strontium bromide (SrBr₂) in #62, (100) face by r2SCAN -> surface formation energy 0.1 J/m^2
HfTi in Pm-3m, double counting: fixed, bands: pbesol, kelvin: 600 by PBEsol+DMFT at 600 K with a fixed double counting, paramagnetic -> gap in the paramagnetic DMFT spectral function 0.0 eV, DMFT quasiparticle mass enhancement m*/m_b 1.27, DMFT electronic specific heat coefficient per formula unit 12.1 mJ/(mol K²), maximum persistent local moment μ_loc (one Cartesian component, paramagnetic DMFT) 0.48 μB, largest instantaneous local magnetic moment along one axis from DMFT 1.71 μB